- the gas-phase reaction BiH2(OEt) → BiH + EtOH: transition-state theory on r²SCAN-D4//PBE0-D3(BJ) (remark: not checked against measurements; the products need a change of spin) base-10 logarithm of the high-pressure limiting rate constant (in s⁻¹) at 200 °C -2.2, base-10 logarithm of the high-pressure limiting rate constant (in s⁻¹) at 300 °C 0.6, base-10 logarithm of the high-pressure limiting rate constant (in s⁻¹) at 400 °C 2.5
- gas-phase reaction InEt2(hmds) → InHEt(hmds) + C2H4, hmds: bis(trimethylsilyl)amido: transition-state theory on CCSD(T)//PBE0-D3(BJ) (remark: not checked against measurements) base-10 logarithm of the high-pressure limiting rate constant (in s⁻¹) at 200 °C -7.3, base-10 logarithm of the high-pressure limiting rate constant (in s⁻¹) at 300 °C -3.7, base-10 logarithm of the high-pressure limiting rate constant (in s⁻¹) at 400 °C -1.2
- gas-phase reaction ZrEt(OMe)3 → ZrH(OMe)3 + C2H4: transition-state theory on PBE0-D3(BJ) (remark: not checked against measurements) base-10 logarithm of the high-pressure limiting rate constant (in s⁻¹) at 200 °C -3.0, base-10 logarithm of the high-pressure limiting rate constant (in s⁻¹) at 300 °C -0.2, base-10 logarithm of the high-pressure limiting rate constant (in s⁻¹) at 400 °C 1.7
- gas-phase reaction Ti(NEtMe)(OMe)3 → Ti(NHMe)(OMe)3 + C2H4: transition-state theory on ωB97M-V//PBE0-D3(BJ) (remark: not checked against measurements) base-10 logarithm of the high-pressure limiting rate constant (in s⁻¹) at 200 °C -17.8, base-10 logarithm of the high-pressure limiting rate constant (in s⁻¹) at 300 °C -12.4, base-10 logarithm of the high-pressure limiting rate constant (in s⁻¹) at 400 °C -8.5
- gas-phase reaction VO(NMe2)3 → V(O)H(NMe2)2 + MeN=CH2: transition-state theory on PBE0-D3(BJ) (remark: not checked against measurements) base-10 logarithm of the high-pressure limiting rate constant (in s⁻¹) at 200 °C -10.8, base-10 logarithm of the high-pressure limiting rate constant (in s⁻¹) at 300 °C -6.6, base-10 logarithm of the high-pressure limiting rate constant (in s⁻¹) at 400 °C -3.6
- gas-phase reaction GaH2(NEtMe) → GaH + HNEtMe: transition-state theory on PBE0-D3(BJ) (remark: not checked against measurements) base-10 logarithm of the high-pressure limiting rate constant (in s⁻¹) at 200 °C -13.2, base-10 logarithm of the high-pressure limiting rate constant (in s⁻¹) at 300 °C -8.6, base-10 logarithm of the high-pressure limiting rate constant (in s⁻¹) at 400 °C -5.3
- gas-phase reaction Sr(NMe2)2 → SrH(NMe2) + MeN=CH2: transition-state theory on CCSD(T)//PBE0-D3(BJ) (remark: not checked against measurements; the saddle lies below the separated products) base-10 logarithm of the high-pressure limiting rate constant (in s⁻¹) at 200 °C 1.1, base-10 logarithm of the high-pressure limiting rate constant (in s⁻¹) at 300 °C 4.3, base-10 logarithm of the high-pressure limiting rate constant (in s⁻¹) at 400 °C 6.5
- the gas-phase reaction Ge(OEt)2 → Ge(OH)(OEt) + C2H4: transition-state theory on CCSD(T)//PBE0-D3(BJ) (remark: not checked against measurements) base-10 logarithm of the high-pressure limiting rate constant (in s⁻¹) at 200 °C -16.3, base-10 logarithm of the high-pressure limiting rate constant (in s⁻¹) at 300 °C -11.0, base-10 logarithm of the high-pressure limiting rate constant (in s⁻¹) at 400 °C -7.3
- gas-phase reaction GeMe3(NHiPr) → GeMe3(NH2) + propene: transition-state theory on ωB97M-V//PBE0-D3(BJ) (remark: not checked against measurements) base-10 logarithm of the high-pressure limiting rate constant (in s⁻¹) at 200 °C -16.7, base-10 logarithm of the high-pressure limiting rate constant (in s⁻¹) at 300 °C -11.5, base-10 logarithm of the high-pressure limiting rate constant (in s⁻¹) at 400 °C -7.8
- the gas-phase reaction GaH2(NEtMe) → GaH3 + MeN=CHMe: transition-state theory on ωB97M-V//PBE0-D3(BJ) (remark: not checked against measurements) base-10 logarithm of the high-pressure limiting rate constant (in s⁻¹) at 200 °C -3.4, base-10 logarithm of the high-pressure limiting rate constant (in s⁻¹) at 300 °C -0.5, base-10 logarithm of the high-pressure limiting rate constant (in s⁻¹) at 400 °C 1.5
- the gas-phase reaction PH2(NiPr2) → PH + HNiPr2: transition-state theory on r²SCAN-D4//PBE0-D3(BJ) (remark: not checked against measurements; the products need a change of spin) base-10 logarithm of the high-pressure limiting rate constant (in s⁻¹) at 200 °C -9.0, base-10 logarithm of the high-pressure limiting rate constant (in s⁻¹) at 300 °C -5.0, base-10 logarithm of the high-pressure limiting rate constant (in s⁻¹) at 400 °C -2.3
- gas-phase reaction BMe2(NHiPr) → BMe2(NH2) + propene: transition-state theory on r²SCAN-D4//PBE0-D3(BJ) (remark: not checked against measurements) base-10 logarithm of the high-pressure limiting rate constant (in s⁻¹) at 200 °C -22.3, base-10 logarithm of the high-pressure limiting rate constant (in s⁻¹) at 300 °C -15.9, base-10 logarithm of the high-pressure limiting rate constant (in s⁻¹) at 400 °C -11.4
- gas-phase reaction Ti(nBu)Cl3 → TiHCl3 + C4H8, C4H8: 1-butene: transition-state theory on ωB97M-V//PBE0-D3(BJ) (remark: not checked against measurements; the saddle lies below the separated products) base-10 logarithm of the high-pressure limiting rate constant (in s⁻¹) at 200 °C -1.2, base-10 logarithm of the high-pressure limiting rate constant (in s⁻¹) at 300 °C 1.3, base-10 logarithm of the high-pressure limiting rate constant (in s⁻¹) at 400 °C 3.1
- gas-phase reaction GeH3(CF3) → GeH2 + CHF3: transition-state theory on ωB97M(2)//PBE0-D3(BJ) (remark: not checked against measurements) base-10 logarithm of the high-pressure limiting rate constant (in s⁻¹) at 200 °C -15.8, base-10 logarithm of the high-pressure limiting rate constant (in s⁻¹) at 300 °C -10.6, base-10 logarithm of the high-pressure limiting rate constant (in s⁻¹) at 400 °C -7.0
- gas-phase reaction AlH2(NEtMe) → AlH3 + MeN=CHMe: transition-state theory on CCSD(T)//PBE0-D3(BJ) (remark: not checked against measurements; the saddle lies below the separated products) base-10 logarithm of the high-pressure limiting rate constant (in s⁻¹) at 200 °C -3.6, base-10 logarithm of the high-pressure limiting rate constant (in s⁻¹) at 300 °C -0.7, base-10 logarithm of the high-pressure limiting rate constant (in s⁻¹) at 400 °C 1.4
- the gas-phase reaction Si(vinyl)4 → SiH(vinyl)3 + C2H2: transition-state theory on ωB97M-V//PBE0-D3(BJ) (remark: not checked against measurements) base-10 logarithm of the high-pressure limiting rate constant (in s⁻¹) at 200 °C -27.9, base-10 logarithm of the high-pressure limiting rate constant (in s⁻¹) at 300 °C -20.6, base-10 logarithm of the high-pressure limiting rate constant (in s⁻¹) at 400 °C -15.5
- the gas-phase reaction Ge(nBu)Cl3 → GeHCl3 + C4H8, C4H8: 1-butene: transition-state theory on ωB97M-V//PBE0-D3(BJ) (remark: not checked against measurements) base-10 logarithm of the high-pressure limiting rate constant (in s⁻¹) at 200 °C -23.0, base-10 logarithm of the high-pressure limiting rate constant (in s⁻¹) at 300 °C -16.7, base-10 logarithm of the high-pressure limiting rate constant (in s⁻¹) at 400 °C -12.2
- gas-phase reaction GaEt → GaH + C2H4: transition-state theory on CCSD(T)//PBE0-D3(BJ) (remark: not checked against measurements; the saddle lies below the separated products) base-10 logarithm of the high-pressure limiting rate constant (in s⁻¹) at 200 °C 1.7, base-10 logarithm of the high-pressure limiting rate constant (in s⁻¹) at 300 °C 3.6, base-10 logarithm of the high-pressure limiting rate constant (in s⁻¹) at 400 °C 5.0
- gas-phase reaction SiH3(NEtMe) → SiH2 + HNEtMe: transition-state theory on CCSD(T)//PBE0-D3(BJ) (remark: not checked against measurements) base-10 logarithm of the high-pressure limiting rate constant (in s⁻¹) at 200 °C -17.4, base-10 logarithm of the high-pressure limiting rate constant (in s⁻¹) at 300 °C -12.1, base-10 logarithm of the high-pressure limiting rate constant (in s⁻¹) at 400 °C -8.3
- gas-phase reaction TiCl3(NHEt) → TiCl3(NH2) + C2H4: transition-state theory on r²SCAN-D4//PBE0-D3(BJ) (remark: not checked against measurements) base-10 logarithm of the high-pressure limiting rate constant (in s⁻¹) at 200 °C -17.6, base-10 logarithm of the high-pressure limiting rate constant (in s⁻¹) at 300 °C -12.1, base-10 logarithm of the high-pressure limiting rate constant (in s⁻¹) at 400 °C -8.2
- gas-phase reaction Sn(iPr)(NMe2)3 → SnH(iPr)(NMe2)2 + MeN=CH2: transition-state theory on r²SCAN-D4//PBE0-D3(BJ) (remark: not checked against measurements) base-10 logarithm of the high-pressure limiting rate constant (in s⁻¹) at 200 °C -10.8, base-10 logarithm of the high-pressure limiting rate constant (in s⁻¹) at 300 °C -6.6, base-10 logarithm of the high-pressure limiting rate constant (in s⁻¹) at 400 °C -3.6
- gas-phase reaction Se(NMe2)2 → SeH(NMe2) + MeN=CH2: transition-state theory on ωB97M(2)//PBE0-D3(BJ) (remark: not checked against measurements) base-10 logarithm of the high-pressure limiting rate constant (in s⁻¹) at 200 °C -9.0, base-10 logarithm of the high-pressure limiting rate constant (in s⁻¹) at 300 °C -5.0, base-10 logarithm of the high-pressure limiting rate constant (in s⁻¹) at 400 °C -2.1
- gas-phase reaction InH2(OiPr) → InH2(OH) + propene: transition-state theory on PBE0-D3(BJ) (remark: not checked against measurements) base-10 logarithm of the high-pressure limiting rate constant (in s⁻¹) at 200 °C -13.5, base-10 logarithm of the high-pressure limiting rate constant (in s⁻¹) at 300 °C -8.8, base-10 logarithm of the high-pressure limiting rate constant (in s⁻¹) at 400 °C -5.4
- gas-phase reaction V(NtBu)(OiPr)3 → V(NtBu)H(OiPr)2 + Me2CO: transition-state theory on ωB97M-V//PBE0-D3(BJ) (remark: not checked against measurements) base-10 logarithm of the high-pressure limiting rate constant (in s⁻¹) at 200 °C -6.1, base-10 logarithm of the high-pressure limiting rate constant (in s⁻¹) at 300 °C -2.6, base-10 logarithm of the high-pressure limiting rate constant (in s⁻¹) at 400 °C -0.1
- gas-phase reaction Sn(NEt2)2 → Sn(NHEt)(NEt2) + C2H4: transition-state theory on ωB97M(2)//PBE0-D3(BJ) (remark: not checked against measurements) base-10 logarithm of the high-pressure limiting rate constant (in s⁻¹) at 200 °C -15.3, base-10 logarithm of the high-pressure limiting rate constant (in s⁻¹) at 300 °C -10.3, base-10 logarithm of the high-pressure limiting rate constant (in s⁻¹) at 400 °C -6.7
- gas-phase reaction RuHF2 → RuF + HF: transition-state theory on PBE0-D3(BJ) (remark: not checked against measurements; the saddle lies below the separated products; spin-orbit coupling is treated only roughly) base-10 logarithm of the high-pressure limiting rate constant (in s⁻¹) at 200 °C -5.0, base-10 logarithm of the high-pressure limiting rate constant (in s⁻¹) at 300 °C -1.3, base-10 logarithm of the high-pressure limiting rate constant (in s⁻¹) at 400 °C 1.3
- gas-phase reaction ZnMe(NHiPr) → ZnMe(NH2) + propene: transition-state theory on ωB97M(2)//PBE0-D3(BJ) (remark: not checked against measurements) base-10 logarithm of the high-pressure limiting rate constant (in s⁻¹) at 200 °C -17.3, base-10 logarithm of the high-pressure limiting rate constant (in s⁻¹) at 300 °C -12.0, base-10 logarithm of the high-pressure limiting rate constant (in s⁻¹) at 400 °C -8.3
- gas-phase reaction SbH2(OEt) → SbH + EtOH: transition-state theory on ωB97M-V//PBE0-D3(BJ) (remark: not checked against measurements; the products need a change of spin) base-10 logarithm of the high-pressure limiting rate constant (in s⁻¹) at 200 °C -8.5, base-10 logarithm of the high-pressure limiting rate constant (in s⁻¹) at 300 °C -4.7, base-10 logarithm of the high-pressure limiting rate constant (in s⁻¹) at 400 °C -1.9
- gas-phase reaction InH2(SMe) → InH + MeSH: transition-state theory on ωB97M(2)//PBE0-D3(BJ) (remark: not checked against measurements) base-10 logarithm of the high-pressure limiting rate constant (in s⁻¹) at 200 °C -8.5, base-10 logarithm of the high-pressure limiting rate constant (in s⁻¹) at 300 °C -4.7, base-10 logarithm of the high-pressure limiting rate constant (in s⁻¹) at 400 °C -2.0
- gas-phase reaction Ti(NMe2)3(OEt) → TiH(NMe2)3 + MeCHO: transition-state theory on PBE0-D3(BJ) (remark: not checked against measurements; the saddle lies below the separated products) base-10 logarithm of the high-pressure limiting rate constant (in s⁻¹) at 200 °C -12.3, base-10 logarithm of the high-pressure limiting rate constant (in s⁻¹) at 300 °C -7.9, base-10 logarithm of the high-pressure limiting rate constant (in s⁻¹) at 400 °C -4.7
- gas-phase reaction SiCl3(OiPr) → SiHCl3 + Me2CO: transition-state theory on r²SCAN-D4//PBE0-D3(BJ) (remark: not checked against measurements) base-10 logarithm of the high-pressure limiting rate constant (in s⁻¹) at 200 °C -17.3, base-10 logarithm of the high-pressure limiting rate constant (in s⁻¹) at 300 °C -11.9, base-10 logarithm of the high-pressure limiting rate constant (in s⁻¹) at 400 °C -8.2
- gas-phase reaction Hf(OMe)4 → HfH(OMe)3 + HCHO: transition-state theory on CCSD(T)//PBE0-D3(BJ) (remark: not checked against measurements; the saddle lies below the separated products) base-10 logarithm of the high-pressure limiting rate constant (in s⁻¹) at 200 °C -12.2, base-10 logarithm of the high-pressure limiting rate constant (in s⁻¹) at 300 °C -7.5, base-10 logarithm of the high-pressure limiting rate constant (in s⁻¹) at 400 °C -4.2